When Sc$_4$BiSb$_2$Te in P2/m, monoclinic is calculated with r²SCAN+rVV10, the absorption of a small sphere in water (400 to 700 nm) is 12 μm²/μm³ and the absorption of a small sphere in water (700 to 1350 nm) is 6.2 μm²/μm³.
When Hf6RhBi2 in P-62m is calculated with DFT (r2SCAN), the absorption of a small sphere in water (400 to 700 nm) is 14 μm²/μm³ and the absorption of a small sphere in water (700 to 1350 nm) is 4.2 μm²/μm³.
When CeRhSb in Pnma, orthorhombic is calculated with DFT (r2SCAN), the absorption of a small sphere in water (400 to 700 nm) is 14 μm²/μm³ and the absorption of a small sphere in water (700 to 1350 nm) is 5.6 μm²/μm³.
When Ni$_2$HfAl in P6$_3$/mmc, hexagonal is calculated with DFT (r2SCAN), the absorption of a small sphere in water (400 to 700 nm) is 14 μm²/μm³ and the absorption of a small sphere in water (700 to 1350 nm) is 7.6 μm²/μm³.